DFT results

We ran PBEsol on SnGe3Si2N8 [R-3m] and found that its mean electron effective mass is 0.33 m_e.